Computed values

When Ca2MnIr4P3 (space group P-4m2) is calculated with r2SCAN+SOC, the Mn orbital magnetic moment (spin quantization axis along a) is 0.028 Bohr magnetons.
When YFeRhGe2 (space group I-4m2) is calculated with r2SCAN+SOC, the local orbital moment on Fe for spin quantisation along the c axis is 0.054 Bohr magnetons, the local orbital moment on Rh for spin quantisation along the c axis is 0.014 Bohr magnetons, the orbital magnetic moment of iron with spins along [1 −1 0] is 0.070 Bohr magnetons and the orbital magnetic moment of rhodium with spins along [1 −1 0] is 0.011 Bohr magnetons.
When Ti2MnNiPt2Ga2 (space group P-4m2, #115) is calculated with r2SCAN+SOC, the Ti orbital moment for magnetization along the b axis is 0.006 Bohr magnetons, the Mn orbital moment for magnetization along the b axis is 0.023 Bohr magnetons, the Ni orbital moment for magnetization along the b axis is 0.016 Bohr magnetons, the Ti orbital magnetic moment (spin quantization axis along a) is 0.004 Bohr magnetons and the Mn orbital magnetic moment (spin quantization axis along a) is 0.021 Bohr magnetons.
We ran r2SCAN+SOC on ScCrRh2 (space group P4/mmm, #123) and found that its local orbital moment on Cr for spin quantisation along the c axis is 0.009 Bohr magnetons and its Cr orbital magnetic moment (spin quantization axis along a) is 0.012 Bohr magnetons.